At the PBEsol on HSE06 geometries level, Au incorporated on the Si sublattice (AuSi) in zinc-blende SiC (3C polytype, charge -2, spin 1/2, about Cs symmetry, nucleus: C with 3 Si at 1.82 to 1.84 Å and 1 Au at 2.14 Å, with the most spin) shows an A_iso(¹³C) of 15.4 MHz, a b(¹³C) (where A∥ = a + 2b) of 19.1 MHz and a ∫(ρ↑ − ρ↓) dV over the atom's Voronoi cell of 0.203 electrons.
At the r2SCAN on HSE06 geometries level, a Mg–Ge defect pair (MgC–GeC) in diamond (C) (charge -1, spin 1/2, about Cs symmetry, nucleus: C with 4 C at 1.51 to 1.55 Å, 4.37 Å from the atom with the most spin, mean of 2 alike) (remark: in a test radical the isotropic part was over 25% off the all-electron value) shows an A_iso(¹³C) of 16.6 MHz and a b(¹³C) (where A∥ = a + 2b) of 1.18 MHz.